First-principles data

Q: What does PBE give for the (100) surface of Cd3F2Br4 in I4/mmm (8.1 Å film)?
A: The E_vac − E_CBM is 4.90 eV.

Task: estimate the PBEsol result for a Cl_O center (next to 4 Ni) in AuNiO₂ in #115 (12.5% Cl-doped).
Answer: DOS within ~0.4 eV of EF 0.643 states/eV per atom

Task: estimate the AM05 result for a neutral Nb vacancy (next to 5 C) in TiNbCN in P-6m2 (36-atom cell, from the pure elements) (remark: doubtful: it includes the strain energy of another functional's geometry).
Answer: ΔEf 4.86 eV

Q: What does revTPSS give for VNbC2 in P-6?
A: The DOS within ~0.4 eV of EF is 0.503 states/eV per atom.